{"compound": "amorphous In-Zn oxide (In:Zn = 1:5)", "system": "Zn atom (neighbours O at 1.94, 1.96, 1.99 and 2.07 Å; nearest metal Zn at 2.76 Å; 2.83 Å from the defect) at interstitial H (charge +1; as a hydroxyl; nearest metals In at 2.5 Å, Zn at 2.5 Å, Zn at 2.6 Å, Zn at 2.8 Å and Zn at 2.8 Å)", "method": "LAK on r²SCAN geometries", "remark": "such values missed their lab check; a learned potential made the glass; includes a lasting rearrangement of the glass", "⁶⁷Zn quadrupole coupling constant (C_Q) [MHz]": 17.4, "asymmetry parameter η of the electric field gradient tensor": 0.37}
{"compound": "amorphous In-Zn-O with In:Zn = 1:3", "system": "Zn atom (bonded to 4 O; 2.36 Å from the defect) at interstitial H (charge +1; as a hydroxyl; nearest metals Zn at 2.4 Å, Zn at 2.5 Å, In at 2.6 Å, In at 2.9 Å and Zn at 2.9 Å)", "method": "LAK on r²SCAN geometries", "remark": "such values missed their lab check; a learned potential made the glass; includes a lasting rearrangement of the glass", "⁶⁷Zn quadrupole coupling constant (C_Q) [MHz]": 26.2}
{"compound": "amorphous Ga-Zn oxide (Ga:Zn = 1:5)", "system": "Zn atom (bonded to 4 O at 1.94 to 2.11 Å), defect-free, quenched sample 6", "method": "LAK on r²SCAN geometries", "remark": "such values missed their lab check; a learned potential made the glass", "⁶⁷Zn quadrupole coupling constant (C_Q) [MHz]": -19.1}
{"compound": "amorphous InGaZnO4 (cooled at 270 K/ps)", "system": "Zn atom (bonded to 4 O; 2.34 Å from the defect) at interstitial H (charge -1; as a hydroxyl; nearest metals Zn at 2.3 Å, Zn at 2.4 Å, In at 3.0 Å, Ga at 3.0 Å and In at 3.0 Å)", "method": "HSE06 on r²SCAN geometries", "remark": "such values missed their lab check; a learned potential made the glass; metals trap two of the electrons, and in HSE06 such forms are almost never as stable as charge +1", "⁶⁷Zn quadrupole coupling constant (C_Q) [MHz]": 22.0}
{"compound": "amorphous Ga-Zn-O with Ga:Zn = 1:2", "system": "Zn atom (bonded to 5 O; 2.77 Å from the defect) at interstitial H (charge +1; as a hydroxyl; nearest metals Zn at 2.3 Å, Zn at 2.5 Å, Ga at 2.6 Å, Zn at 2.8 Å and Zn at 2.9 Å)", "method": "HSE06 on r²SCAN geometries", "remark": "such values missed their lab check; a learned potential made the glass", "⁶⁷Zn quadrupole coupling constant (C_Q) [MHz]": -25.2}
{"compound": "amorphous InGaZnO_x (In/Ga/Zn molar ratio 5/1/6)", "system": "Zn atom (bonded to 5 O; 3.48 Å from the defect) at an O vacancy (charge +2; the missing O was bonded to 2 In and 2 Zn; nearest metals Zn at 2.1 Å, In at 2.2 Å, In at 2.3 Å, Zn at 2.4 Å and Zn at 3.2 Å)", "method": "LAK on r²SCAN geometries", "remark": "such values missed their lab check; a learned potential made the glass", "⁶⁷Zn quadrupole coupling constant (C_Q) [MHz]": 11.4}
{"compound": "amorphous InGaZnO_x (In/Ga/Zn molar ratio 1/2/1)", "system": "Zn atom (bonded to 4 O and 1 H; to 4 O without the defect; 1.99 Å from the defect) at an O vacancy holding one H (charge +1; as H on metal; the missing O was bonded to 2 Ga and 1 Zn; nearest metals Ga at 1.7 Å, Zn at 2.2 Å, Ga at 2.9 Å, Ga at 3.0 Å and Zn at 3.3 Å)", "method": "DFT-r2SCAN", "remark": "such values missed their lab check; a learned potential made the glass; includes a lasting rearrangement of the glass", "⁶⁷Zn quadrupole coupling constant (C_Q) [MHz]": -26.0, "asymmetry parameter η of the electric field gradient tensor": 0.52}
{"compound": "amorphous InGaZnO_x (In/Ga/Zn molar ratio 2/1/2)", "system": "Zn atom (neighbours O at 1.90, 1.96, 2.03 and 2.08 Å; nearest metal Zn at 2.68 Å; 3.79 Å from the defect) at interstitial H (charge +1; as a hydroxyl; nearest metals Zn at 2.4 Å, Zn at 2.5 Å, Zn at 2.5 Å, In at 2.6 Å and In at 3.0 Å)", "method": "HSE06 on r²SCAN geometries", "remark": "such values missed their lab check; a learned potential made the glass; includes a lasting rearrangement of the glass", "⁶⁷Zn quadrupole coupling constant (C_Q) [MHz]": 18.0, "asymmetry parameter η of the electric field gradient tensor": 0.87}
{"compound": "amorphous In-Zn-O with In:Zn = 1:2", "system": "Zn atom (bonded to 4 O at 1.99 to 2.04 Å), pristine, quenched model 3", "method": "LAK on r²SCAN geometries", "remark": "such values missed their lab check; a learned potential made the glass", "⁶⁷Zn quadrupole coupling constant (C_Q) [MHz]": -18.9}
{"compound": "amorphous Ga-Zn oxide (Ga:Zn = 1:1)", "system": "Zn atom (bonded to 4 O; 2.92 Å from the defect) at an O vacancy holding one H (charge +1; as H on metal; the missing O was bonded to 2 Ga and 1 Zn; nearest metals Ga at 1.8 Å, Zn at 2.1 Å, Ga at 2.8 Å, Zn at 2.9 Å and Ga at 3.2 Å)", "method": "HSE06 on r²SCAN geometries", "remark": "such values missed their lab check; a learned potential made the glass", "⁶⁷Zn quadrupole coupling constant (C_Q) [MHz]": -15.1}
{"compound": "amorphous InGaZnO_x (In/Ga/Zn molar ratio 5/1/3)", "system": "Zn atom (bonded to 5 O; 3.35 Å from the defect) at interstitial H (charge -1; as H on metal; nearest metals Zn at 1.7 Å, In at 1.9 Å, Zn at 2.5 Å, Ga at 2.9 Å and In at 3.2 Å)", "method": "HSE06 on r²SCAN geometries", "remark": "such values missed their lab check; a learned potential made the glass; usually not the lowest form at this charge", "⁶⁷Zn quadrupole coupling constant (C_Q) [MHz]": 15.5}
{"compound": "amorphous InGaZnO_x (In/Ga/Zn molar ratio 1/1/2)", "system": "Zn atom (bonded to 4 O; 2.46 Å from the defect) at interstitial H (charge -1; as a hydroxyl; nearest metals Ga at 2.3 Å, Zn at 2.5 Å, Ga at 2.5 Å, Ga at 2.8 Å and Zn at 3.0 Å)", "method": "HSE06 on r²SCAN geometries", "remark": "such values missed their lab check; a learned potential made the glass; metals trap two of the electrons, and in HSE06 such forms are almost never as stable as charge +1; includes a lasting rearrangement of the glass", "⁶⁷Zn quadrupole coupling constant (C_Q) [MHz]": 9.4}
{"compound": "amorphous InGaZnO_x (In/Ga/Zn molar ratio 3/1/1)", "system": "Zn atom (bonded to 4 O; 3.29 Å from the defect) at an O vacancy (charge +2; the missing O was bonded to 4 In; nearest metals In at 2.2 Å, In at 2.4 Å, In at 2.5 Å, In at 2.8 Å and Zn at 3.3 Å)", "method": "HSE06 on r²SCAN geometries", "remark": "such values missed their lab check; a learned potential made the glass; includes a lasting rearrangement of the glass", "⁶⁷Zn quadrupole coupling constant (C_Q) [MHz]": -13.4}
{"compound": "amorphous InGaZnO_x (In/Ga/Zn molar ratio 1/3/6)", "system": "Zn atom (bonded to 4 O; 3.10 Å from the defect) at interstitial H (charge -1; as H on metal; nearest metals Zn at 1.6 Å, Zn at 1.8 Å, Ga at 2.5 Å, Zn at 3.1 Å and In at 3.2 Å)", "method": "DFT-r2SCAN", "remark": "such values missed their lab check; a learned potential made the glass; usually not the lowest form at this charge", "⁶⁷Zn quadrupole coupling constant (C_Q) [MHz]": 16.3, "asymmetry parameter η of the electric field gradient tensor": 0.17}
{"compound": "amorphous InGaZnO_x (In/Ga/Zn molar ratio 2/3/1)", "system": "Zn atom (bonded to 4 O at 1.92 to 2.01 Å), pristine, quenched model 6", "method": "LAK on r²SCAN geometries", "remark": "such values missed their lab check; a learned potential made the glass", "⁶⁷Zn quadrupole coupling constant (C_Q) [MHz]": -18.0}
{"compound": "amorphous InGaZnO_x (In/Ga/Zn molar ratio 2/1/3)", "system": "Zn atom (bonded to 4 O; 3.60 Å from the defect) at an O vacancy (charge +2; the missing O was bonded to 1 Ga and 3 Zn; nearest metals Zn at 2.2 Å, Ga at 2.2 Å, Zn at 2.2 Å, Zn at 2.6 Å and Ga at 3.2 Å)", "method": "LAK on r²SCAN geometries", "remark": "such values missed their lab check; a learned potential made the glass; includes a lasting rearrangement of the glass", "⁶⁷Zn quadrupole coupling constant (C_Q) [MHz]": 17.3}
{"compound": "amorphous In-Ga-Zn oxide (In:Ga:Zn = 1:1:4)", "system": "Zn atom (bonded to 4 O at 1.94 to 2.02 Å) (the higher in coupling of 2 such), defect-free, quenched sample 6", "method": "LAK on r²SCAN geometries", "remark": "such values missed their lab check; a learned potential made the glass", "⁶⁷Zn quadrupole coupling constant (C_Q) [MHz]": 24.0}
{"compound": "amorphous In-Zn oxide (In:Zn = 2:1)", "system": "Zn atom (bonded to 4 O; 2.58 Å from the defect) at an O vacancy (charge +2; the missing O was bonded to 2 In and 1 Zn; nearest metals In at 2.4 Å, Zn at 2.6 Å, In at 2.8 Å, In at 3.0 Å and In at 3.1 Å)", "method": "LAK on r²SCAN geometries", "remark": "such values missed their lab check; a learned potential made the glass", "⁶⁷Zn quadrupole coupling constant (C_Q) [MHz]": 58.2}
{"compound": "amorphous Ga-Zn-O with Ga:Zn = 2:1", "system": "Zn atom (bonded to 6 O at 1.98 to 2.47 Å), pristine, quenched model 3", "method": "r²SCAN with semicore states", "remark": "such values missed their lab check; a learned potential made the glass", "⁶⁷Zn quadrupole coupling constant (C_Q) [MHz]": 19.6}
{"compound": "amorphous In-Zn-O with In:Zn = 5:1", "system": "Zn atom (bonded to 4 O; to 5 O without the defect; 2.25 Å from the defect) at interstitial H (charge -1; as a hydroxyl; nearest metals Zn at 2.2 Å, In at 2.4 Å, In at 2.5 Å, In at 2.7 Å and In at 3.1 Å)", "method": "HSE06 on r²SCAN geometries", "remark": "such values missed their lab check; a learned potential made the glass; the structure isn't a minimum in HSE06; it may ionize in a larger cell; metals trap two of the electrons, and in HSE06 such forms are almost never as stable as charge +1; includes a lasting rearrangement of the glass", "⁶⁷Zn quadrupole coupling constant (C_Q) [MHz]": 28.2}
{"compound": "amorphous InGaZnO_x (In/Ga/Zn molar ratio 3/1/2)", "system": "Zn atom (bonded to 4 O and 1 H; to 4 O without the defect; 2.05 Å from the defect) at an O vacancy holding one H (charge -1; as H on metal; the missing O was bonded to 1 In and 3 Zn; nearest metals Zn at 1.7 Å, Zn at 1.9 Å, In at 2.0 Å, Zn at 2.1 Å and Zn at 3.3 Å)", "method": "LAK on r²SCAN geometries", "remark": "such values missed their lab check; a learned potential made the glass; it may ionize in a larger cell; metals trap two of the electrons, and in HSE06 such forms are almost never as stable as charge +1", "⁶⁷Zn quadrupole coupling constant (C_Q) [MHz]": 21.3}
{"compound": "amorphous In-Zn-O with In:Zn = 1:1", "system": "Zn atom (bonded to 3 O; 3.83 Å from the defect) at an O vacancy (charge +2; the missing O was bonded to 1 In and 2 Zn; nearest metals Zn at 2.0 Å, Zn at 2.1 Å, In at 2.2 Å, Zn at 3.4 Å and Zn at 3.6 Å)", "method": "HSE06 on r²SCAN geometries", "remark": "such values missed their lab check; a learned potential made the glass", "⁶⁷Zn quadrupole coupling constant (C_Q) [MHz]": 55.2}